Calculated properties

1. C10H10AuN2S8 (space group P-1): rev-vdW-DF2 theoretical direct gap E_g,dir 0.202 eV
2. Bi2SbGaS6 (space group R3m, #160), under an applied pressure of 3 GPa: HSE06+D3(BJ) theoretical direct gap E_g,dir 0.805 eV, hole eff. mass (directional harmonic avg.) 0.284 m₀
3. 4H-ZnS: evGW@r²SCAN theoretical direct gap E_g,dir 4.031 eV, median of the optical transition energies 8.210 eV; vs measured: band gap = 3.85 eV (4H)
4. SrSn2Se3 (space group Immm, #71): HSE06 hybrid DFT theoretical direct gap E_g,dir 1.186 eV